{"compound": "V-for-Si substitution in the near-interface region of SiO2 on polar-oriented 4H-SiC", "system": "1.3 Å into the 4H-SiC from interface 2, the C face, (000-1), of 4H-SiC against SiO2, at a site bonded to 4 C", "method": "HSE06", "remark": "one site in one model", "ε_vert(0 → -1) − E_VBM of 4H-SiC [eV]": 2.62, "reorganization energy in the final charge state, q = 0 → -1 [eV]": 0.45, "ε_vert(-1 → 0) − E_VBM of 4H-SiC [eV]": 1.72, "reorganization energy in the final charge state, q = -1 → 0 [eV]": 0.45, "configuration-coordinate difference ΔQ between the 0 and -1 charge states [amu^½ Å]": 0.9}